Computed values

Ga₃InSb₄ in P3m1, neutral antisite Ga on the In sublattice, 32-atom supercell, referenced to the pure elements; HSE06 (remark: doubtful: it includes the strain energy of another functional's geometry); formation energy: -0.16 eV
YRu2GeSi, (100) film, about 8 Å thick, with Fe for the outermost Ru; SOGGA; density of states within about 0.2 eV of the Fermi level: 0.800 states/eV per atom; spin polarisation near the Fermi level: -29.72 %; largest spin moment on one atom: 2.228 μB
4H-ZnS in P63mc, Ge substituting for S (site 1 of 2), 1 in 16; LDA (remark: doubtful: it includes the strain energy of another functional's geometry); substitution energy: 4.42 eV
diamond-cubic germanium; LAK; calculated band gap: 0.18 eV
NbTa₄Ge₃(001) slab in I4/mcm, 11.4 Å slab; HSE06; work function: 4.19 eV
Ba3Mn2WO9 in P-3m1, Pt substituting for Mn, 1 in 4; r2SCAN; net spin moment of the cell: 13 μB; largest spin moment on one atom: 4.055 μB
VCu₃STe₃ in R3m; HSE06; hole mass (harmonic mean over directions): 0.383 m_e; shear modulus (Hill average): 19.46 GPa; Young's modulus (Hill average): 48.37 GPa; elastic constant C11: 60.03 GPa; elastic constant C12: 19.42 GPa; elastic constant C13: 18.05 GPa
Ti₃SiC in Cmcm, Mo at the Ti position (14-fold site), 1 out of 18; LDA (remark: doubtful: it includes the strain energy of another functional's geometry); substitution energy: 0.48 eV